## an O vacancy with added F near the interface of SiO2 on the polar faces of 4H-SiC (model 3), 0.8 Å into the amorphous SiO2 from interface 1, the Si face, (0001), of 4H-SiC against SiO2
HSE06 hybrid DFT results
remark: one site in one model; its depth differs with its charge; not checked against measurements
binding energy (positive if bound) relative to interstitial F 3.1 Å into the amorphous SiO2 (Fermi level at the VBM of 4H-SiC): 4.34 eV